{"compound": "InGaZnO4 (amorphous, low density, 4.75 g/cm³)", "system": "In atom (bonded to 5 O at 2.07 to 2.19 Å), quenched, defect-free, sample ID 3", "method": "r2SCAN meta-GGA", "remark": "such values missed their lab check, which had only other elements; a learned potential made the glass", "quadrupole coupling C_Q of ¹¹⁵In [MHz]": 229, "field-gradient asymmetry η": 0.89}